{"formula": "CaBe", "sg": "Pmma", "xc": "PET-OMAD-S (machine-learned potential)", "remark": "doubtful: the cell and its end members may not have kept one structure", "energy of mixing from Be and Ca in the P63/mmc structure [meV/atom]": 343.0}
{"formula": "hexagonal CaBe₃", "sg": "P6₃/mmc", "xc": "r²SCAN", "remark": "doubtful: the cell and its end members may not have kept one structure", "energy of mixing from Be and Ca in the P63/mmc structure [meV/atom]": 220.8}